- Al3 Zr4 (P6/mmm), 0.2 at% Zr above stoichiometry: r2SCAN + dilute-defect thermodynamics (remark: this method missed its lab check on diffusion in compounds) effective activation energy at 300 °C of diffusion by the Al vacancy, formation plus migration (in the basal plane) 2.39 eV
- Ni5Al3 (Cmmm), 0.2 at.% excess Al, with the a axis shorter than b: r2SCAN + dilute-defect thermodynamics (remark: this method missed its lab check on diffusion in compounds) effective activation energy at 300 °C of diffusion by the Al vacancy, formation plus migration (along b) 3.95 eV, effective activation energy at 300 °C of diffusion by the Ni vacancy, formation plus migration (along b) 2.34 eV, effective activation energy at 300 °C of diffusion by the Ni interstitial, formation plus migration (along b) 4.42 eV